Simulation summary

With DFT-LDA, we obtain for AlSiTe in #12 a cell volume per atom of 26 Å^3/atom.